Computed values

At the DFT (r2SCAN) level, La4Cu6ZnCdSn8 [I-42m] shows a volume of 22.2 Å³/atom.
According to DFT (PBEsol), the tantalum tungsten molybdenum carbide Ta₂WMoC₄ [P3m1] has a volume of 10.7 Å³/atom.
According to hybrid DFT (HSE06), Na2Li2MgZnTe4 [Cm] has a volume of 27.3 Å³/atom.
At the DFT (PBEsol) level, intermetallic NbCr₂Mn₃Ru₆ [C2/m] shows a volume of 13.3 Å³/atom.
According to PET-OMat-S+D3(BJ) (machine-learned potential), Al₅GaN₂P₃As [Cm] has a volume of 16.8 Å³/atom.
According to DFT (PBEsol), intermetallic Nb₄Pd₇Pt₅ [Cm] has a volume of 15.1 Å³/atom.
At the GFN1-xTB (tight binding) level, the indium gallium arsenide InGa₃As₄ [Pm3̄m] shows a volume of 19.0 Å³/atom.
According to DFT (PBEsol), intermetallic TaNb₃Ir₅ [Imm2] has a volume of 15.6 Å³/atom.
At the DFT (PBEsol) level, intermetallic RhPtCu₂ [R3m] shows a volume of 13.1 Å³/atom.
According to DFT (PBEsol), ZnGa2PoTe3 [Cm] has a volume of 30.2 Å³/atom.
At the DFT (r2SCAN) level, the barium calcium titanium selenide BaCaTiSe₄ [P2₁/m] shows a volume of 29.6 Å³/atom.
According to hybrid DFT (HSE06), Rb3NbSeSTe2 [Cm] has a volume of 40.4 Å³/atom.
According to GAM, intermetallic Ta₃NbRu₁₂ [Im3̄m] has a volume of 14.7 Å³/atom.
According to BLYP, intermetallic In₁₀Sn₄Bi [I4/m] (remark: doubtful: it relaxed to a cell whose proportions differ from the given one's by over 8%) has a volume of 36.7 Å³/atom.
At the PET-MAD-S 1.6 (machine-learned potential) level, intermetallic LaPd₅Al₂ [I4/mmm] shows a volume of 16.5 Å³/atom.
According to DFT (r2SCAN), Au3In2Bi2 [C2/m] has a volume of 25.3 Å³/atom.